DFT results

Task: estimate the r²SCAN ΔSCF on r²SCAN+rVV10 geometries result for a surface Ta atom (bonded to 5 N, and to O of the adsorbate; 0.6 Å below the adsorbate-free surface's top heavy atom; one of 2 alike) beside reacted EtCOOH (split into C3H5O2 (on Ta) and H (on Ta)) on clean c-TaN(100) with a distorted structure (surface coverage 0.65 nm⁻²) (remark: its lab check passed, but had no case like this; the thin slab distorts; the surface is metastable, as it has a lower form; the slab is probably too thin, so it may be 0.4 eV off; other products may be lower).
Answer: Ta 4f7/2 binding energy shift relative to the substrate peak -0.09 eV, initial-state component of the Ta 4f7/2 binding energy shift with respect to the substrate line -0.21 eV and final-state component of the Ta 4f7/2 CLS (referenced to the substrate line) 0.12 eV

Q: What does HSE06 ΔSCF on r²SCAN+rVV10 geometries give for a Ta atom (in C8H24N4Ta; bonded to 4 N, and to N of the surface) of the adsorbed product of the step N-H* + Ta(NMe2)5 → N-Ta(NMe2)4* + HNMe2 on β-Si$_3$N$_4$(0001) surface with 6.0 NH$_2$ and 6.0 NH groups per nm² (surface coverage 0.67 nm⁻²) (remark: not checked against measurements; the product may have lower forms; less sure for a transition metal in a compound)?
A: The core-level Ta 4f7/2 binding-energy shift (relative to Ta bonded to 5 N in gaseous Ta(NMe2)5) is -0.81 eV.

Task: estimate the r²SCAN ΔSCF on r²SCAN+rVV10 geometries result for a Ta atom (in Cl4Ta; bonded to 4 Cl, and to 3 O of the surface) of the adsorbed product of the step O-H* + TaCl5 → O-TaCl4* + HCl on α-Al$_2$O$_3$ (0001) (hydroxylated, bridging OH: 15.3 nm⁻²) (surface coverage 0.73 nm⁻²) (remark: not checked against measurements; the product may have lower forms; less sure for a transition metal in a compound).
Answer: Ta 4f7/2 binding energy shift relative to Ta bonded to 5 Cl in gas-phase TaCl$_5$ -2.96 eV, Ta 4f7/2 CLS in the initial-state approximation, relative to Ta bonded to 5 Cl in an isolated TaCl$_5$ molecule -1.93 eV and final-state component ΔE$_{final}$ of the Ta 4f7/2 shift from Ta bonded to 5 Cl in TaCl$_5$ gas -1.03 eV

Task: estimate the HSE06 ΔSCF on r²SCAN+rVV10 geometries result for a Ta atom (bonded to 5 Cl, and to O of the surface) of intact adsorbed TaCl5 on dried amorphous SiO$_2$ surface with strained, exposed Si and a free OH density of 1.4 nm⁻² (surface coverage 0.69 nm⁻²) (remark: not checked against measurements; one small patch, and a learned potential made the glass; the surface is metastable, as it has a lower form; at best metastable, as a reacted form is lower; a bond of the surface opens; less sure for a transition metal in a compound).
Answer: Ta 4f7/2 binding energy shift relative to Ta bonded to 5 Cl in gas-phase TaCl$_5$ -2.28 eV